With PBEsol, we obtain for a neutral Al antisite on the Sb site (AlSb) (site 6 of 6) in ordered In0.5Al0.5Sb in #156 (supercell size: 36 atoms) a calculated highest occupied to lowest unoccupied eigenvalue gap of 0.000 eV and a calculated largest energy gap near the Fermi level of 0.243 eV.
With PET-OMat-S (machine-learned potential), we obtain for a neutral Si vacancy (site 3 of 6) in Ge2Si3 in Cm (30-atom cell, Si-rich) an energy of formation of 3.30 eV.